DFT results

Task: estimate the DFT (PBEsol) result for a (11-20) film of TaB2 (about 9 Å thick, with Nb for the outermost Ta).
Answer: average distance from each atom to its closest neighbor 1.972 angstrom, thickness t measured between outermost atomic centres 7.713 angstrom and minimum distance d_min from a substitution site to any atom in the rest of the slab 2.354 angstrom